Simulation summary

- non-crystalline In–Ga–Zn oxide with [In]:[Ga]:[Zn] = 1:2:1, In atom (bonded to 5 O at 2.07 to 2.24 Å), defect-free, quenched sample 2: LAK on r2SCAN geometries (remark: such values missed their lab check, which had only other elements; a learned potential made the glass) C_Q(¹¹⁵In) 282 MHz
- a-InGaZnO4, In atom (bonded to 5 O at 2.02 to 2.40 Å), defect-free, quenched sample 8: LAK on r2SCAN geometries (remark: such values missed their lab check, which had only other elements; a learned potential made the glass) C_Q(¹¹⁵In) 305 MHz
- non-crystalline In–Ga–Zn oxide with [In]:[Ga]:[Zn] = 2:1:1, In atom (with a share of the trapped electrons; neighbours O at 2.09, 2.31, 2.34, 2.48 and 2.59 Å; nearest metal In at 3.18 Å; 1.75 Å from the defect) at an O vacancy (charge 0; the missing O was bonded to 2 In and 1 Ga; nearest metals In at 1.6 Å, In at 1.8 Å, In at 2.7 Å, Ga at 2.8 Å and Ga at 3.4 Å): r2SCAN (remark: such values missed their lab check, which had only other elements; a learned potential made the glass) C_Q(¹¹⁵In) -372 MHz, electric-field-gradient (EFG) asymmetry η 0.46
- a-In2O3, In atom (bonded to 6 O; 2.90 Å from the defect) (the lower in coupling of 2 such) at interstitial H (charge -1; as a hydroxyl; nearest metals In at 2.9 Å, In at 2.9 Å, In at 2.9 Å, In at 3.0 Å and In at 3.0 Å): LAK on r2SCAN geometries (remark: such values missed their lab check, which had only other elements; a learned potential made the glass; it may ionize in a larger cell; metals trap two of the electrons, and in HSE06 such forms are almost never as stable as charge +1; includes a lasting rearrangement of the glass) C_Q(¹¹⁵In) -193 MHz
- amorphous indium-zinc oxide (2:1 In:Zn), In atom (bonded to 6 O; 3.69 Å from the defect) at an O vacancy (charge 0; the missing O was bonded to 3 In; nearest metals In at 1.4 Å, In at 2.1 Å, In at 2.4 Å, In at 3.3 Å and In at 3.3 Å): LAK on r2SCAN geometries (remark: such values missed their lab check, which had only other elements; a learned potential made the glass) C_Q(¹¹⁵In) -157 MHz
- amorphous indium-gallium oxide (1:1 In:Ga), In atom (bonded to 6 O at 2.17 to 2.30 Å), defect-free, quenched sample 2: HSE06 on r2SCAN geometries (remark: such values missed their lab check, which had only other elements; a learned potential made the glass) C_Q(¹¹⁵In) 201 MHz
- non-crystalline In–Ga–Zn oxide with [In]:[Ga]:[Zn] = 10:1:1, In atom (bonded to 6 O; 3.64 Å from the defect) at interstitial H (charge -1; as a hydroxyl; nearest metals Zn at 2.3 Å, Ga at 2.4 Å, In at 2.6 Å, In at 2.6 Å and In at 2.9 Å): HSE06 on r2SCAN geometries (remark: such values missed their lab check, which had only other elements; a learned potential made the glass; it may ionize in a larger cell; metals trap two of the electrons, and in HSE06 such forms are almost never as stable as charge +1; includes a lasting rearrangement of the glass; the sign means little, as η is near 1) C_Q(¹¹⁵In) -128 MHz
- non-crystalline In–Ga–Zn oxide with [In]:[Ga]:[Zn] = 1:1:4, In atom (bonded to 5 O at 2.00 to 2.29 Å), defect-free, quenched sample 3: HSE06 on r2SCAN geometries (remark: such values missed their lab check, which had only other elements; a learned potential made the glass) C_Q(¹¹⁵In) -213 MHz
- amorphous indium-zinc oxide (1:1 In:Zn), In atom (bonded to 5 O; 2.46 Å from the defect) at an O vacancy holding one H (charge -1; as H on metal; the missing O was bonded to 3 In and 1 Zn; nearest metals In at 1.7 Å, In at 2.3 Å, In at 2.5 Å, In at 2.5 Å and Zn at 3.5 Å): r2SCAN (remark: such values missed their lab check, which had only other elements; a learned potential made the glass; it may ionize in a larger cell; metals trap two of the electrons, and in HSE06 such forms are almost never as stable as charge +1; the sign means little, as η is near 1) C_Q(¹¹⁵In) 156 MHz, electric-field-gradient (EFG) asymmetry η 0.91
- non-crystalline In–Ga–Zn oxide with [In]:[Ga]:[Zn] = 2:3:1, In atom (bonded to 5 O and 1 H; to 6 O without the defect; 1.89 Å from the defect) at an O vacancy holding one H (charge +1; as H on metal; the missing O was bonded to 2 In and 1 Ga; nearest metals Ga at 1.7 Å, In at 2.1 Å, In at 3.3 Å, In at 3.5 Å and Ga at 3.6 Å): HSE06 on r2SCAN geometries (remark: such values missed their lab check, which had only other elements; a learned potential made the glass) C_Q(¹¹⁵In) -201 MHz
- amorphous indium-zinc oxide (1:2 In:Zn), In atom (bonded to 6 O; 2.56 Å from the defect) at interstitial H (charge -1; as a hydroxyl; nearest metals In at 2.6 Å, Zn at 2.7 Å, In at 2.8 Å, Zn at 2.8 Å and Zn at 2.9 Å): r2SCAN (remark: such values missed their lab check, which had only other elements; a learned potential made the glass; metals trap two of the electrons, and in HSE06 such forms are almost never as stable as charge +1; includes a lasting rearrangement of the glass) C_Q(¹¹⁵In) -141 MHz, electric-field-gradient (EFG) asymmetry η 0.10
- non-crystalline In–Ga–Zn oxide with [In]:[Ga]:[Zn] = 4:2:3, In atom (bonded to 6 O at 2.08 to 2.40 Å) (the higher in coupling of 2 such), defect-free, quenched sample 2: r2SCAN (remark: such values missed their lab check, which had only other elements; a learned potential made the glass) C_Q(¹¹⁵In) 277 MHz, electric-field-gradient (EFG) asymmetry η 0.65
- amorphous indium-gallium oxide (3:1 In:Ga), In atom (with a share of the trapped electrons; neighbours O at 2.15, 2.21, 2.32, 2.44 and 2.62 Å; nearest metal Ga at 2.66 Å; 1.79 Å from the defect) at an O vacancy (charge 0; the missing O was bonded to 3 In and 1 Ga; nearest metals Ga at 1.5 Å, In at 1.8 Å, In at 2.4 Å, In at 3.3 Å and Ga at 3.3 Å): HSE06 on r2SCAN geometries (remark: such values missed their lab check, which had only other elements; a learned potential made the glass; the sign means little, as η is near 1) C_Q(¹¹⁵In) -264 MHz, electric-field-gradient (EFG) asymmetry η 0.97
- non-crystalline In–Ga–Zn oxide with [In]:[Ga]:[Zn] = 1:1:2, In atom (bonded to 6 O at 2.10 to 2.28 Å) (the lower in coupling of 2 such), defect-free, quenched sample 6: r2SCAN (remark: such values missed their lab check, which had only other elements; a learned potential made the glass) C_Q(¹¹⁵In) -118 MHz, electric-field-gradient (EFG) asymmetry η 0.13
- non-crystalline In–Ga–Zn oxide with [In]:[Ga]:[Zn] = 5:1:6, In atom (bonded to 5 O; 3.84 Å from the defect) at an O vacancy (charge +2; the missing O was bonded to 1 In and 3 Zn; nearest metals Zn at 1.8 Å, Zn at 2.4 Å, Zn at 2.5 Å, Zn at 2.9 Å and In at 3.2 Å): r2SCAN (remark: such values missed their lab check, which had only other elements; a learned potential made the glass) C_Q(¹¹⁵In) 263 MHz, electric-field-gradient (EFG) asymmetry η 0.55
- non-crystalline In–Ga–Zn oxide with [In]:[Ga]:[Zn] = 2:2:1, In atom (bonded to 4 O at 2.01 to 2.10 Å), defect-free, quenched sample 2: LAK on r2SCAN geometries (remark: such values missed their lab check, which had only other elements; a learned potential made the glass) C_Q(¹¹⁵In) 239 MHz